Computed values

1. CaAgP [Pnma]: r2SCAN highest phonon frequency 296 cm-1, highest longitudinal phonon frequency at gamma 295 cm-1, mean phonon frequency 165 cm-1, Debye temperature of the mean phonon frequency 316 K, widest phonon gap 10 cm-1, zero point energy 30.6 meV/atom
2. SrNi2(PO4)2 [P-1]: r2SCAN+U (remark: without LO-TO splitting) top optical phonon 1149 cm⁻¹
3. TlSbP2S6 [P2_1], at 300 K: r2SCAN+rVV10 lattice thermal conductivity within one 100 nm grain (a) 0.45 W/(m K), lattice thermal conductivity within one 100 nm grain (b) 0.41 W/(m K), lattice thermal conductivity within one 100 nm grain (c) 0.45 W/(m K)
4. Ba4Zr3TiO12 [I4mm]: r2SCAN (remark: has imaginary modes) most imaginary phonon frequency -66 cm-1, highest phonon frequency 813 cm-1